| Compound | Case | Functional | Remark | Result |
|---|---|---|---|---|
| RhCl(PF3)2* dissociation into RhCl(PF3)* and PF3* on Al-precovered Rh(211) (5.6 Al/nm²) | 1.78 nm² cell | harmonic transition-state theory on rev-vdW-DF2 | this method missed its lab check on clean surfaces' barriers; an adsorbed state may be short-lived; it may split as it lands; may be too fast, as any rise to the separated fragments isn't counted | log10 of the forward rate constant in s⁻¹ (200 °C) 8.8; log10 of the forward rate constant in s⁻¹ (300 °C) 9.5; log10 of the forward rate constant in s⁻¹ (400 °C) 10.0 |
| reaction Al(Me-amd)Cl* → AlCl* + Me-amd* on Al-terminated NiAl(100) | Me-amd: N,N'-dimethylacetamidinate | harmonic transition-state theory on RPBE//rev-vdW-DF2 | - | log10 of the forward rate constant in s⁻¹ (200 °C) 8.6; log10 of the forward rate constant in s⁻¹ (300 °C) 9.6; log10 of the forward rate constant in s⁻¹ (400 °C) 10.2 |
| SiHCl2–H bond-breaking step SiH2Cl2* → SiHCl2* + H* on Si-terminated CoSi2(111) with 3.4 acac nm⁻² preadsorbed | 1.49 nm² cell, acac: acetylacetonate | harmonic transition-state theory on RPBE//rev-vdW-DF2 | the surface itself rearranges; the layer rearranges into a lower form than its reference; an adsorbed state may be short-lived; the layer has a lower arrangement that the search missed; counts from the reactant's rearranged layer; the top may be too high, as its layer is in a higher form than the reactant's; the reactant is unbound in this method, so this means little | log10 of the forward rate constant in s⁻¹ (200 °C) -10.5; log10 of the forward rate constant in s⁻¹ (300 °C) -6.6; log10 of the forward rate constant in s⁻¹ (400 °C) -3.8 |
| cyclo[CH2CH2CH2CH2CH2CH2CHCH]* → cyclo[CH2CH2CH2CHCH2CH2CHCH]* + H* step on η2-CuAl(001) (Al/Cu termination, axes b < c < a) | - | harmonic transition-state theory on optB88-vdW//rev-vdW-DF2 | the same calculation in rev-vdW-DF2 missed its lab check on barriers | log10 of the forward rate constant in s⁻¹ (200 °C) -8.2; log10 of the forward rate constant in s⁻¹ (300 °C) -4.3; log10 of the forward rate constant in s⁻¹ (400 °C) -1.5; log10 of the backward rate constant in s⁻¹ (300 °C, per site at unit coverages) -1.6; log10 of the reaction probability per collision from the gas (300 °C) -9.2 |
| Mo(cyclo[CCHCHCHCHCH])* ⟶ Mo* + cyclo[CCHCHCHCHCH]* over molybdenum(321) with a preadsorbed C density of 7.2 nm⁻² | 1.11 nm² cell | harmonic transition-state theory on r2SCAN+rVV10//rev-vdW-DF2 | the same calculation in rev-vdW-DF2 missed its lab check on clean surfaces' barriers; the surface itself rearranges; the layer rearranges into a higher form than its reference, and a lower one may exist; the barrier may be far too high, as the path may not begin at the reactant's lowest pose | log10 of the forward rate constant in s⁻¹ (200 °C) -6.0; log10 of the forward rate constant in s⁻¹ (300 °C) -2.5; log10 of the forward rate constant in s⁻¹ (400 °C) -0.1 |
| Al(N(CH3)2)3* + ZrCl4* → Al(N(CH3)2)3Cl* + ZrCl3* at the Al-terminated D0_23-type ZrAl3(110) surface | - | harmonic transition-state theory on r2SCAN+rVV10//rev-vdW-DF2 | the same calculation in rev-vdW-DF2 missed its lab check on barriers | log10 of the forward rate constant in s⁻¹ (200 °C, per site at unit coverages) -2.7; log10 of the forward rate constant in s⁻¹ (300 °C, per site at unit coverages) 0.2; log10 of the forward rate constant in s⁻¹ (400 °C, per site at unit coverages) 2.3; log10 of the backward rate constant in s⁻¹ (300 °C, per site at unit coverages) 9.4 |
| reaction H2O* + O* → 2 OH* on Ru(10-15) precovered with 8.9 O per nm² | 1.35 nm² cell | harmonic transition-state theory on RPBE//rev-vdW-DF2 | the layer rearranges into a higher form than its reference, and a lower one may exist; the search may have missed a lower arrangement of the layer | log10 of the forward rate constant in s⁻¹ (200 °C, per site at unit coverages) 8.8; log10 of the forward rate constant in s⁻¹ (300 °C, per site at unit coverages) 9.5; log10 of the forward rate constant in s⁻¹ (400 °C, per site at unit coverages) 10.0; log10 of the backward rate constant in s⁻¹ (300 °C, per site at unit coverages) 7.5 |
| reaction Ir(EtCp)(cod)* → Ir(cyclo[C(CHCH3)CHCHCHCH])(cod)* + H* on Ir(211) precovered with 7.7 CO per nm² | 1.82 nm² cell, cod: 1,5-cyclooctadiene | harmonic transition-state theory on optB88-vdW//rev-vdW-DF2 | the same calculation in rev-vdW-DF2 missed its lab check on clean surfaces' barriers; may be too fast, as any rise to the separated fragments isn't counted | log10 of the forward rate constant in s⁻¹ (200 °C) 7.0; log10 of the forward rate constant in s⁻¹ (300 °C) 8.0; log10 of the forward rate constant in s⁻¹ (400 °C) 8.7 |
| reaction Al(N(CH3)2)2(Cp)* → Al(N(CH3)2)2* + (Cp)* on Al/Cu-terminated θ-CuAl2(101) | - | harmonic transition-state theory on r2SCAN+rVV10//rev-vdW-DF2 | the same calculation in rev-vdW-DF2 missed its lab check on barriers; the surface itself rearranges; the saddle has no imaginary mode on a rigid slab | log10 of the forward rate constant in s⁻¹ (200 °C) 9.7; log10 of the forward rate constant in s⁻¹ (300 °C) 10.3; log10 of the forward rate constant in s⁻¹ (400 °C) 10.7 |
| the reaction MoO2Br2* → MoO2Br* + Br* on Si-terminated Mo3Si(110) precovered with 5.9 I per nm² | 1.35 nm² cell | harmonic transition-state theory on r2SCAN+rVV10//rev-vdW-DF2 | the same calculation in rev-vdW-DF2 missed its lab check on clean surfaces' barriers; the layer rearranges into a higher form than its reference, and a lower one may exist; the barrier may be far too high, as the path may not begin at the reactant's lowest pose; only an estimate, as no saddle converged; may be too fast, as any rise to the separated fragments isn't counted | log10 of the forward rate constant in s⁻¹ (200 °C) 7.3; log10 of the forward rate constant in s⁻¹ (300 °C) 8.2; log10 of the forward rate constant in s⁻¹ (400 °C) 8.8 |
| SiH2I2* → SiHI2* + H* on the Si-terminated tetragonal MoSi2(112) surface with 9.7 CO/nm² preadsorbed | 1.24 nm² cell | harmonic transition-state theory on RPBE//rev-vdW-DF2 | the surface itself rearranges; the layer rearranges into a lower form than its reference; an adsorbed state may be short-lived; the layer has a lower arrangement that the search missed; counts from the reactant's rearranged layer; the top may be too high, as its layer is in a higher form than the reactant's; may include a further rebuilding of the surface; the reactant is unbound in this method, so this means little | log10 of the forward rate constant in s⁻¹ (200 °C) -34.2; log10 of the forward rate constant in s⁻¹ (300 °C) -25.9; log10 of the forward rate constant in s⁻¹ (400 °C) -20.1 |
| SiCl4* → SiCl3* + Cl* on a NiSi(111) slab (Ni/Si-terminated) with a preadsorbed EtCp coverage of 1.9 nm⁻² | 1.54 nm² cell | harmonic transition-state theory on optB88-vdW//rev-vdW-DF2 | the same calculation in rev-vdW-DF2 missed its lab check on clean surfaces' barriers; may be too fast, as any rise to the separated fragments isn't counted | log10 of the forward rate constant in s⁻¹ (200 °C) 6.7; log10 of the forward rate constant in s⁻¹ (300 °C) 7.7; log10 of the forward rate constant in s⁻¹ (400 °C) 8.4; log10 of the reaction probability per collision from the gas (300 °C, if the layer doesn't block it) -2.9 |
| WCl* → W* + Cl* on Si-terminated tetragonal WSi2(112) with 12.1 Si/nm² precoverage | 1.24 nm² cell | harmonic transition-state theory on RPBE//rev-vdW-DF2 | the surface itself rearranges | log10 of the forward rate constant in s⁻¹ (200 °C) 8.1; log10 of the forward rate constant in s⁻¹ (300 °C) 8.9; log10 of the forward rate constant in s⁻¹ (400 °C) 9.4 |
| decomposition of SiH3N(CH3)2* to N(CH3)2* + SiH3* on acac-covered Co/Si-terminated CoSi(100) at 2.6 acac/nm² | 1.56 nm² cell, acac: acetylacetonate | harmonic transition-state theory on optB88-vdW//rev-vdW-DF2 | the same calculation in rev-vdW-DF2 missed its lab check on clean surfaces' barriers; it may split as it lands; only an estimate, as no saddle converged; may be too fast, as any rise to the separated fragments isn't counted | log10 of the forward rate constant in s⁻¹ (200 °C) -5.2; log10 of the forward rate constant in s⁻¹ (300 °C) -2.6; log10 of the forward rate constant in s⁻¹ (400 °C) -0.7 |
| CH3N(CH3)CH2CH(O)N(CH3)CH3* → CH3N(CH3)CH(O)CHN(CH3)CH3* + H* on Co(0001) | - | harmonic transition-state theory on optB88-vdW//rev-vdW-DF2 | the same calculation in rev-vdW-DF2 missed its lab check on barriers | log10 of the forward rate constant in s⁻¹ (200 °C) 0.7; log10 of the forward rate constant in s⁻¹ (300 °C) 2.7; log10 of the forward rate constant in s⁻¹ (400 °C) 4.1; log10 of the backward rate constant in s⁻¹ (300 °C, per site at unit coverages) 5.3 |
| decomposition of SiH3CH3* to SiH2CH3* + H* over silicon-terminated C54 TiSi2(111) with additional preadsorbed silicon (8.8 atoms/nm²) | 1.36 nm² cell | harmonic transition-state theory on r2SCAN+rVV10//rev-vdW-DF2 | the same calculation in rev-vdW-DF2 missed its lab check on clean surfaces' barriers | log10 of the forward rate constant in s⁻¹ (200 °C) 3.3; log10 of the forward rate constant in s⁻¹ (300 °C) 4.8; log10 of the forward rate constant in s⁻¹ (400 °C) 5.8; log10 of the backward rate constant in s⁻¹ (300 °C, per site at unit coverages) -1.2; log10 of the reaction probability per collision from the gas (300 °C) -7.7 |